Crystal  Space group  Case  Method  Result
RhSc2Y  Pnma  (100) surface  r2SCAN  ΔE_ads of undissociated H2O at the r²SCAN level -0.87 eV
Be12MgC5N2  R-3m  -  r²SCAN+rVV10  theoretical smallest direct band-gap energy Eg,dir 3.85 eV
CaFeMoSb2P6O24  R3  (10-11) surface  r²SCAN+U  specific surface energy 0.95 J/m2
Sn2ZrSe4  Pbam  -  HSE06  theoretical smallest direct band-gap energy Eg,dir 1.06 eV; theoretical band gap in the presence of spin-orbit coupling 0.99 eV